Simulation summary

Calculations on a vacancy on the Zn sublattice in ordered Mg0.25Zn0.75S (No. 121) (4d site at (0, 0.5, 0.25), at the chemical potential limit giving the lowest defect formation energy) with r2SCAN with HSE06 band edges yield an E_f(q = +4, E_F = E_VBM) of 1.84 eV, an E_f(q = +3, E_F = E_VBM) of 1.48 eV, an E_f(q = +2, E_F = E_VBM) of 1.46 eV, an E_f(q = +1, E_F = E_VBM) of 2.59 eV, an E_f(q = 0, E_F = E_VBM) of 2.76 eV and an E_f(q = -1, E_F = E_VBM) of 3.48 eV.
Calculations on a small electron polaron in chalcopyrite CuInTe2 with r2SCAN+rVV10 (remark: no self-trapped carrier was found) yield an E_trap of 0.00 eV.
With r2SCAN+rVV10, we obtain for the (10-17) facet of ordered Sr0.5Ca0.5Se0.5S0.5 (No. 160) (terminated by a half layer of Ca over S, from the bulk band edges) an E_vac − E_VBM of 4.5 eV.
Calculations on a vacancy on the O sublattice in Sr2HfO4 (No. 142) (16d site (0, 0.25, 0.29)) with r2SCAN with HSE06 band edges (remark: further charges may be stable; The perfect crystal gains by a distortion that a defect or a carrier set off in another calculation, so it is probably unstable at 0 K, and these numbers are for the undistorted form) yield a zero-phonon energy for hole capture at a centre of charge +1 of 3.24 eV, a structural relaxation energy after a defect of charge +1 captures a hole of 0.97 eV, a mean phonon energy E_ph for capture of a hole by the +1 charge state of 47 meV, a HR factor S, lower limit (h⁺ capture, charge state +1) of 20.7, a classical activation energy for non-radiative capture of a hole by the defect with charge +1 of 1.33 eV and a vertical emission energy for radiative hole capture by the +1 state of 2.27 eV.
Calculations on F on I's site in Tc3Se4I (P21/c) (in the growth that favours it most) with r2SCAN+rVV10 with HSE06 band edges yield an E_f(q = 0, E_F = E_VBM) of 0.73 eV and an E_f(q = -2, E_F = E_VBM) of 4.24 eV.
With r2SCAN+U, we obtain for the (011) facet of Co2(TeO3)F2 (No. 62) (terminated by O over Te) a shift of the outer O atoms toward the vacuum, relative to the slab midplane of -0.07 Å.
Calculations on the (101) facet of MgBeSn2As4 (No. 82) (terminated by a half layer of Mg over As) with r2SCAN+rVV10 yield a mean surface excess energy per unit area of 1.00 J/m^2 and a mean direction-averaged surface stress (tensile positive) of 1.3 N/m.
With DFT-r2SCAN, we obtain for the (101) facet of SrMg4Pd (No. 51) (terminated by a half layer of Mg over Sr) a shift of the outer Mg atoms toward the vacuum, relative to the slab midplane of -0.12 Å.
Calculations on the (101) facet of SrBr2·H2O (No. 62) (terminated by H over Br, O and H) with DFT-r2SCAN yield an E_surf of 0.2 J/m^2.
Calculations on a Se-for-Br substitution in K8At5Br3 (No. 166) with r2SCAN+rVV10 with HSE06 band edges (remark: further charges may be stable) yield a number of unpaired spins in charge state 0 of 1 and a number of unpaired spins in charge state -1 of 0.00.
With DFT-HSE06, we obtain for the (110) facet of ZnNi9O10 (No. 2) (terminated by Ni5O5 over ZnNi4O5, from the bulk band edges) an E_vac − E_CBM of 1.6 eV.
Calculations on an I-for-Te substitution in orthorhombic FeTe2 (growth conditions giving the lowest defect formation energy) with r2SCAN with HSE06 band edges (remark: further charges may be stable) yield a ΔH_f (E_F = E_VBM + E_g/2) of 2.27 eV.
With r2SCAN+rVV10, we obtain for the (201) facet of BaPd2Se4 (No. 11) (terminated by 3 Se over BaPdSe, from the bulk band edges) an E_vac − E_CBM of 4.6 eV.
Calculations on the (110) surface of GdY15O24 (C2) (ending in Y3O6 over Y, from the bulk band edges) with DFT-HSE06 yield an E_vac − E_VBM of 5.8 eV.
With DFT-r2SCAN, we obtain for the (110) facet of tetragonal tungsten bronze Ba3Nb5O15 (terminated by a half layer of Ba over O) an E_surf of 1.0 J/m^2.
With r2SCAN+rVV10, we obtain for the (100) facet of Tl2Te3 (No. 15) (terminated by Tl over Te, from the bulk band edges) an E_vac − E_VBM of 4.4 eV.
Calculations on SrBiS2F (P4/nmm) with r2SCAN+rVV10 with HSE06 band edges (remark: By its imaginary polar vibration the perfect crystal would distort at 0 K, and these numbers are for the undistorted form) yield a p-type doping limit above the VBM of 0.20 eV and an n-type Fermi-level limit below the conduction band edge of -0.56 eV.
Calculations on interstitial Cl in ScOCl (No. 59) (growth conditions giving the lowest defect formation energy) with r2SCAN+rVV10 with HSE06 band edges yield a ΔH_f (E_F = E_VBM + E_g/2) of 1.07 eV.
With PBE0, we obtain for the H-P pair (H_i–P_Si) in beta-Si3N4 (No. 176) (remark: some electrons of P_Si–H_i(-4) may be the host's own; P_Si–H_i(-4) may not be converged) a trap level E_t − E_v (2−/4−) of 5.72 eV.
With r2SCAN+rVV10 with HSE06 band edges, we obtain for N on S's site in PdGeS3 (C2/m) (site 4i at 0.13 0 0.97) a number of unpaired spins in charge state 0 of 1 and a number of unpaired spins in charge state -1 of 0.00.
Calculations on a Sm-for-Pb substitution in Li8PbO6 (No. 148) with r2SCAN with HSE06 band edges (remark: further charges may be stable) yield a photoluminescence linewidth at room temperature for recombination of a conduction-band electron with the defect in charge state 0 of 0.61 eV.
Calculations on a random solid solution of Ni2Si0.75Ge0.25O4 (No. 227) with r2SCAN+U yield an average sphere-integrated spin moment magnitude per Ni atom of 1.70 μ_B and an average sphere-integrated spin moment magnitude per O atom of 0.07 μ_B.
With DFT-HSE06, we obtain for the (001) facet of Ga2Si2O7 (No. 14) (terminated by a half layer of O over GaO, from the bulk band edges) an E_vac − E_VBM of 10.1 eV.
Calculations on interstitial H in ordered Cd0.5Zn0.5Te (No. 160) with DD-RSH-CAM yield a trap level E_t − E_v (+/−) of 1.15 eV and a trap depth E_c − E_t (+/−) of 0.96 eV.